Calculated properties

hexagonal BaZrSe3(20-21) surface (space group P63/mmc, #194) | r2SCAN+rVV10 | γ_surf 0.5 J m-2
ScRh(BO3)2 (space group R-3), (01-12) surface | r2SCAN meta-GGA | γ_surf 1.4 J m-2
MgZn3O4 (space group P63mc), (10-10) surface | r2SCAN meta-GGA | γ_surf 1.1 J m-2
MgCoIrS4(103) surface (space group Imma, #74), treated as non-magnetic | r2SCAN meta-GGA | γ_surf 1.1 J m-2
FeNi3B2 (space group Fmm2), (110) surface | r2SCAN meta-GGA | γ_surf 2.4 J m-2
rock-salt LuTe (space group Fm-3m), (100) surface | r2SCAN meta-GGA | γ_surf 0.2 J m-2
LuGaO3(11-20) surface (space group P63cm, #185) | r2SCAN meta-GGA | γ_surf 1.0 J m-2
Zn3Ti4N7(21-34) surface (space group R3, #146) | r2SCAN meta-GGA | γ_surf 1.6 J m-2
Mo2Ga2C(0001) surface (space group P63/mmc, #194) | r2SCAN meta-GGA | γ_surf 1.9 J m-2
CaMnSb3(210) surface (space group Pbcm, #57) | r2SCAN meta-GGA | γ_surf 0.6 J m-2
ScPtAs(110) surface (space group F-43m, #216) | r2SCAN meta-GGA | γ_surf 1.4 J m-2
LiCdGa3As4(100) surface (space group P-43m, #215) | r2SCAN+rVV10 | γ_surf 0.9 J m-2
TiRuRhAl(100) surface (space group F-43m, #216) | r2SCAN meta-GGA | γ_surf 3.0 J m-2
Au4WO5(211) surface (space group I4, #79) | r2SCAN+U (remark: may be polar) | γ_surf 0.6 J m-2
BiSb3As6(0001) surface (space group R3m, #160) | r2SCAN+rVV10 | γ_surf 0.3 J m-2
Ge3Te2Se(01-13) surface (space group P3m1, #156) | r2SCAN meta-GGA | γ_surf 0.2 J m-2
LiBiS2(10-14) surface (space group R-3m, #166) | r2SCAN meta-GGA | γ_surf 0.3 J m-2
MgGaAl2(112) surface (space group P4/mmm, #123) | r2SCAN+rVV10 | γ_surf 0.9 J m-2
Cs3TlCu4Ge4Se12(201) surface (space group P4cc, #103) | r2SCAN meta-GGA (remark: perhaps lowered by a distortion) | γ_surf 0.2 J m-2
La3Cu3BiSb3(010) surface (space group C2, #5) | r2SCAN meta-GGA (remark: may be polar) | γ_surf 1.0 J m-2
Zn8Si18O41(BO3)2(100) surface (space group P1, #1) | r2SCAN meta-GGA | γ_surf 0.9 J m-2
SiBAs(010) surface (space group Imm2, #44) | r2SCAN meta-GGA | γ_surf 1.2 J m-2
CuPdTe2(01-12) surface (space group P-3m1, #164) | DFT (PBEsol) | γ_surf 0.5 J m-2
Rh3Sn2Bi (space group P6/mmm), (11-22) surface | r2SCAN meta-GGA | γ_surf 1.3 J m-2
ZnMnS2(111) surface (space group I-42d, #122) | r2SCAN meta-GGA (remark: may be polar) | γ_surf 0.9 J m-2
PbSc2O2(001) surface (space group I4/mmm, #139) | r2SCAN meta-GGA | γ_surf 1.3 J m-2
Ti4B4CN (space group R-3m), (10-17) surface | r2SCAN meta-GGA | γ_surf 2.6 J m-2
Sc2NiIn(311) surface (space group Fm-3m, #225), treated as non-magnetic | DFT (PBEsol) (remark: perhaps lowered by a distortion) | γ_surf 1.2 J m-2
Pt6Sn2B(311) surface (space group Fm-3m, #225) | r2SCAN meta-GGA | γ_surf 0.6 J m-2
Cd2In6Sn2AsP9(2-21) surface (space group P1, #1) | r2SCAN+rVV10 (remark: may be polar) | γ_surf 0.9 J m-2
Li3Cd(100) surface (space group Pm-3m, #221) | r2SCAN meta-GGA | γ_surf 0.6 J m-2
LiIn3AlAs3Se2(001) surface (space group Imm2, #44) | r2SCAN+rVV10 | γ_surf 0.5 J m-2